First-principles data

Formula; System; Theory; Remark; Bond dissociation energy at 0 K [eV]
gas-phase dissociation AlCl2(dmae) → AlCl(dmae) + Cl; dmae: 2-dimethylaminoethoxo; CCSD(T)//ωB97X-D3(BJ); not checked against measurements; 5.41